Q: What does HISS give for 2 H added to a Ga vacancy near the interface of a-Al2O3 deposited on a-InGaZnO4 (2.2 Å into the amorphous InGaZnO4 from interface 1) (remark: one site in one model; a metastable level in HSE06; the passivant doesn't stay bonded at the defect; includes a wider rearrangement of the stack; an unsure charge correction; the same calculation in HSE06 missed its lab check)?
A: The transition level above valence band of amorphous InGaZnO4 (0/-1) is 1.39 eV.